With PBE, we obtain for TaNbW2S8 (Cmmm) (+4.5% shear deformation between [001] and [100]) a density of states within about 0.4 eV of the Fermi level of 0.433 states/eV per atom. Calculations on TiNbCu4 (Amm2) (+0.5% equibiaxial strain in (001)) with PBEsol yield a density of states within about 0.2 eV of the Fermi level of 0.637 states/eV per atom, an energy relative to the unstrained cell of 0.337 meV/atom and a mean in-plane stress, positive in tension of 0.935 GPa. With PBE, we obtain for CoPtCu (P3m1) ((0001) plane strained biaxially by +1.6%, remaining dimensions unchanged) a net magnetic moment of 0.65 μB/atom. With HSE06@PBE, we obtain for MgZnSi2N4 (Pc) (+5.4% shear strain between [010] and [001]) a calculated band gap of 4.74 eV. Calculations on TaW2Mo (P2/m) (+1.5% equibiaxial strain in (001)) with EAM (force field) yield an energy relative to the unstrained cell of 10.31 meV/atom and a mean in-plane stress, positive in tension of 6.652 GPa. With PET-OMat-S (machine-learned potential), we obtain for Ga3AlP4 (R3m) (+2.25% shear strain between [1-100] and [11-20]) an energy relative to the unstrained cell of 1.686 meV/atom and a shear stress of 1.166 GPa. With vdW-DF-cx, we obtain for Mg4CdHgAs4 (Pm) a formation energy of -0.44 eV/atom. With PBE, we obtain for CuNbO3 (R-3c) (+2% biaxial strain in the (0001) plane, other dimensions held) (remark: doubtful) a mean in-plane stress, positive in tension of 9.063 GPa. Calculations on cubic perovskite CaHfO3 with rSCAN yield a mean electron effective mass of 0.50 m_e. With revPBE, we obtain for V2S5 (Pmmn) (under an applied pressure of 1.5 GPa) (remark: doubtful: it includes the strain energy of another functional's geometry) an enthalpy relative to the Cmmm structure of -107.7 meV/atom. With PBE, we obtain for Ti2InCN2 (Cm) (uniaxial strain ε = -1% along [100]) a longest distance from C to its first shell of neighbours of 2.310 Å and a mean transverse strain of 0.351 %. Calculations on KFeSSe (Cc) with PBE (remark: not the ground state) yield a shortest distance from Se to its first shell of neighbours of 2.327 Å and a longest distance from Se to its first shell of neighbours of 2.340 Å. With MACE-MPA-0 (machine-learned potential), we obtain for Sc2In3AlN6 (Cm) (-1.2% equibiaxial strain in (001)) a volume of 11.7 Å³/atom. Calculations on La3Zr3In2C2 (P-4m2) with MACE-MPA-0 (machine-learned potential) yield a lowest optical phonon at the zone centre (negative if imaginary) of -240.4 cm⁻¹. Calculations on InB5N3P3 (P3m1) with LDA yield a formation energy of -0.42 eV/atom. With SevenNet-l3i5 (machine-learned potential), we obtain for Ca2ZrVS6 (P-3m1) a volume of 23.2 Å³/atom.